Simulation summary

Within r2SCAN meta-GGA, Sc4NbP5 in P63/mmc is found to have a formation energy from the elements of -1.5 eV atom⁻¹.

Within r2SCAN meta-GGA, HfTeO5 in C2/c is found to have a largest principal value of the r2SCAN BTE lattice thermal conductivity tensor at 300 K of 20.04 W m-1 K-1.

the (123) WBeO4 surface in I-4 was studied in r2SCAN+rVV10, where its surface formation energy equals 0.6 J m-2.

Within r2SCAN meta-GGA, GaMgDy in P-62m is found to have a formation energy from the elements of -0.6 eV atom⁻¹.